DFT results

DFT-r2SCAN run on Ti4AuSbN2 in P-6m2 finished: V/N = 14 Å³/atom
DFT-r2SCAN run on Ti2Fe2Pt2GaAl in P-4m2 finished: EFG tensor eigenvalue V_zz for Fe = -0.91 ×10²¹ V/m², asymmetry parameter of the electric field gradient at Fe = 0.03, EFG tensor eigenvalue V_zz for Ga = -0.27 ×10²¹ V/m², asymmetry parameter of the electric field gradient at Ga = 0.80, magnitude of e²qQ/h at the Ga site = 1.12 MHz, max. NQR freq. (Ga) = 0.617 MHz